Computed values

Zr3CuAl3Si2 [P31m], Zn substituting for Al, 1 in 9; PBEsol; density of states within about 0.4 eV of the Fermi energy 0.457 states/eV per atom
LaAg2Al2 [I4/mmm, #139], In-on-Ag substitution, x_In = 10%; HSE06; density of states within about 0.4 eV of the Fermi energy 0.444 states/eV per atom